Relaxed structures from a DFT study of the gas-phase abstraction Ti(CH3)Cl3 + OH → Ti(CH2)Cl3 + H2O

They can include metastable forms and fragments. Learned potentials proposed many of the starting structures.

The products' complex (1 C, 3 Cl, 4 H, 1 O and 1 Ti atoms, doublet), relaxed in ωB97X-D3(BJ):
10
pbc="F F F"
Ti 0.291 -0.084 0.769
C 0.95 -0.889 -0.935
H -1.203 1.804 -0.559
H 1.808 -1.571 -0.985
H 0.464 -0.671 -1.896
Cl 0.836 2.072 0.984
Cl -1.553 -1.077 1.548
Cl 1.802 -0.998 2.05
O -1.256 0.84 -0.638
H -2.138 0.574 -0.338

The reactants' complex (1 C, 3 Cl, 4 H, 1 O and 1 Ti atoms, doublet), relaxed in ωB97X-D3(BJ):
10
pbc="F F F"
Ti 0.009 -0.183 0.664
C 0.506 0.029 -1.289
H -0.026 0.931 -1.639
H 0.163 -0.854 -1.848
H 1.592 0.165 -1.388
Cl 1.55 1.579 1.367
Cl -0.949 1.8 1.621
Cl 1.283 -1.814 1.404
O -1.594 -0.895 0.478
H -2.533 -0.76 0.628
